{"compound": "Mg2GaSbTe2", "space_group": "P3m1", "system": "start: r²SCAN, carriers: holes", "method": "G₀W₀@r2SCAN", "hole mass by G0W0, in the lightest direction [mₑ]": 0.15, "hole mass by G0W0, in the heaviest direction [mₑ]": 15.22, "assured density-of-states mass of the holes by G0W0 [mₑ]": 0.43, "complexity factor of the holes by G0W0": 2.7, "assured complexity factor of the holes by G0W0": 2.7}
{"compound": "Fe5Co24", "space_group": "I-43m", "method": "r2SCAN", "largest atomic moment [μB]": 3.14, "magnetisation [T]": 2.11, "size of the spin polarisation at Fermi level [%]": 73, "lead of parallel spins over the best other order [meV per magnetic atom]": 41}
{"compound": "MgZn4S5", "space_group": "Cmc21", "method": "r2SCAN+rVV10", "lattice thermal conductivity in its best direction at 300 K by the Boltzmann equation in r2SCAN [W/(m K)]": 18.88}
{"compound": "Nb5C4N", "space_group": "I4/m", "system": "(001) face", "method": "r2SCAN", "surface energy [J/m²]": 1.5}
{"compound": "NaCa2Ga2N2F", "space_group": "Cmcm", "method": "phonons alone in r2SCAN, at 300 K", "mean free path of electrons at 300 K in r2SCAN, with any correction for spin-orbit coupling [nm]": 12.5, "phonon-limited resistivity at 300 K in r2SCAN, with any correction for spin-orbit coupling [μΩ cm]": 24.22}
{"compound": "Ba2Sn3O8", "space_group": "C2/m", "method": "r2SCAN", "bulk modulus [GPa]": 106}
{"compound": "Zr2Nb2Zn", "space_group": "P4/mmm", "method": "r2SCAN", "net moment [μB per atom]": 0.0}
{"compound": "In2SiTe", "space_group": "I-42d", "method": "r2SCAN", "volume [Å³ per atom]": 32}
{"compound": "Al2PON3", "space_group": "P21/m", "method": "r2SCAN", "density [g/cm³]": 3.10, "energy above competing phases [meV/atom]": -18, "cohesive energy [eV/atom]": 5.56}
{"compound": "Os4GaGe3", "space_group": "R3", "method": "Meep, on r2SCAN+rVV10", "contrast of the mask's dense lines [%]": 97.5, "mask's difference in best focus between two pitches [nm]": 5.9}
{"compound": "ScTiN2", "space_group": "R-3m", "method": "r2SCAN", "volume [Å³ per atom]": 10}
{"compound": "rock-salt LuTe", "space_group": "Fm-3m", "method": "r2SCAN, intrinsic part, bands filled at 300 K", "spin Hall conductivity in r2SCAN [ħ/e S/cm]": -176, "spin Hall conductivity in r2SCAN with the spin along its own flow [ħ/e S/cm]": 0}